Crystal  Symmetry  Case  experiment  Functional  Remark  Result
Pb3S2Se  C2/m  (100) surface, 6.4 Å film  -  PBE  -  mean nearest-neighbour (NN) spacing 2.740 Å; distance between the top and bottom atomic planes of the slab 4.327 Å; minimum atomic pair distance r_min 2.562 Å
Y2InN3  P-3m1  -  -  HSE06@PBE  -  theoretical largest spacing between adjacent energy levels near the Fermi level 2.425 eV; theoretical HOMO-LUMO gap 2.425 eV
gamma-MoC  P-6m2  -  a = 2.9, c = 2.81 Å (simple hexagonal), density 8.65 g/cm³ (γ, hexagonal)  PBEsol  -  unit-cell edge length a 2.889 Å; c 2.805 Å; calculated density 8.841 g/cm3; mean nearest-neighbour (NN) spacing 2.179 Å; minimum atomic pair distance r_min 2.179 Å
ScRu  -  (110)-oriented film, about 9 Å thick, with Ti for the outermost Sc  -  PBEsol  -  work function 4.48 eV
CoNiCu  Imm2  -  -  PBEsol  -  average volume per atom 10.8 A^3/atom
ScBN2  Pmc21, #26  -  -  GW (G0W0@PBE)  -  theoretical energy gap 2.58 eV
LiAuSn  P63/mmc, #194  cadmium dopant on a gold site, 16.7% Cd  -  AM05  -  average DOS within approximately ±0.4 eV of the Fermi level 0.277 states/eV per atom
tungsten(VI) oxide  Pm-3m, #221  neutral oxygen monovacancy, 32-atom cell, W-rich  -  r2SCAN  doubtful  formation energy 0.81 eV
zinc-blende SnGe  -  neutral lithium interstitial, 32-atom cell, Ge-rich  -  PBE  -  formation energy -0.23 eV
ZrPtS2Se2  -  iodine dopant on a sulfur site (next to 1 Pt and 2 Zr) in a sheet, 8.33% I  -  HSEsol  doubtful  conduction band minimum below the vacuum level 5.26 eV
zinc-blende SiGe (110) surface  -  4.0 Å film, hydrogen-capped  Si0.5Ge0.5 (alloy, amorphous): optical gap 1.43 eV (film, hydrogenated a-Si,Ge:H, about 50 at.% Ge, magnetron sputtered, Tauc plot)  HSE06  -  theoretical energy gap 2.90 eV
silicon dioxide (010) surface  Cc, #9  8.8 Å film  SiO2 (amorphous): mean surface energy 0.259 J/m² (296 K, surface enthalpy, dried precipitated silica gel, heat of solution calorimetry)  PBE  -  specific surface energy 1.74 J/m^2